Calculated properties

HSE06 on r2SCAN geometries gives In₂O₃ (space group Ia-3) with 4.17% of the O atoms replaced by I (1.9×10²¹ cm⁻³) (neutral dopants in a periodic supercell, undoped r2SCAN lattice parameters, without SOC) (remark: not checked against measurements) a calculated band centre of the second-lowest impurity band in the band gap above the VBM of 0.74 eV, a calculated second-lowest in-gap impurity band bottom above the VBM of 0.72 eV, a calculated maximum energy of the second-lowest defect band in the gap above the VBM of 0.76 eV, a filling of the second-lowest dopant-induced band in the gap of 100 %, a fraction on the iodine atom of the second-lowest impurity band in the gap of 29 % and an I-neighbor weight of the next-to-lowest impurity band in the gap of 4 %.

LAK on r2SCAN geometries predicts that Ti-substituted 4H-SiC (P63mc, 2.78% of C atoms replaced, dopant density 1.3×10²¹ cm⁻³) (periodically repeated neutral dopants, k site coordinated by 4 Si, r2SCAN lattice constants of the pristine host, site symmetry m, no SOC) (remark: not checked against measurements) has a calculated band centre of the second-lowest impurity band in the band gap above the VBM of 1.38 eV, a calculated second-lowest in-gap impurity band bottom above the VBM of 1.27 eV, a calculated maximum energy of the second-lowest defect band in the gap above the VBM of 1.50 eV, a filling of the second-lowest dopant-induced band in the gap of 100 %, a fraction on the titanium atom of the second-lowest impurity band in the gap of 47 % and a Ti-neighbor weight of the next-to-lowest impurity band in the gap of 22 %.